Simulation summary

LDA run on Ti2Pt2TlSb in I-42d finished: volume = 19.4 Å³/atom
HSE06 run on CuPt in Pmma finished: calculated band gap = 0.00 eV
r²SCAN run on SrLaIr4Ge4 in Cmmm finished: bulk modulus = 124 GPa
SevenNet-0+D3(BJ) (machine-learned potential) run on InAlO3 in R3m finished: elastic constant C44 = 94.56 GPa, Poisson's ratio (Hill average) = 0.317, longitudinal speed of sound in a polycrystal = 7.154 km/s, transverse speed of sound in a polycrystal = 3.705 km/s, elastic Debye temperature = 554.1 K
r²SCAN run on LiCdPTe4 in I-4, -2.4% [110] uniaxial strain finished: lowest optical phonon at the zone centre (negative if imaginary) = 27.04 cm⁻¹
r²SCAN run on MgZnGeS4 in I-4, -1.2% uniaxial strain along [110] finished: lowest optical phonon at the zone centre (negative if imaginary) = 107.3 cm⁻¹, mean electronic relative permittivity = 5.048, long-wavelength refractive index (mean over directions) = 2.247
PBEsol run on Y6LuScO2 in Fm-3m finished: calculated band gap = 0.00 eV
r²SCAN run on CdAg6Al in P4/mmm finished: volume = 17.3 Å³/atom
r²SCAN run on Ce4Mn4SiGe3 in I4mm, 20 GPa finished: lowest optical phonon at the zone centre (negative if imaginary) = 67.72 cm⁻¹
r²SCAN run on Be2SiCN4 in I212121 finished: hole mass (harmonic mean over directions) = 1.435 m_e, highest zone-centre vibration of the computed cell = 1046 cm⁻¹
LDA run on MoSi in Pm-3m finished: formation energy = -0.16 eV/atom
PBEsol run on BaPdLi2 in R-3m finished: resistivity times mean free path, ρλ (in the basal plane) = 28.45 10⁻¹⁶ Ω m², resistivity times mean free path, ρλ (along c) = 19.69 10⁻¹⁶ Ω m²
HSE06 run on Sn2Pt2S7Te in Cm, strained +3.6% in shear between [001] and [010] finished: calculated band gap = 1.15 eV
r²SCAN run on NiSn3Pb in C2221 finished: density of states within about 0.4 eV of the Fermi level = 0.477 states/eV per atom, highest zone-centre vibration of the computed cell = 184.6 cm⁻¹
AM05 run on silver hexafluorotitanate in P-31m (remark: doubtful: the cell is unstable against strain in DFT) finished: bulk modulus = 62 GPa
PBEsol run on Si2CGe in P3m1, +2.4% biaxial strain in the (0001) plane, other dimensions held finished: resistivity from phonons at 300 K (in the basal plane) = 58.27 μΩ cm, resistivity from phonons at 300 K (along c) = 156.3 μΩ cm, electron-phonon coupling constant λ = 0.723, electrons' mean free path at 300 K = 3.939 nm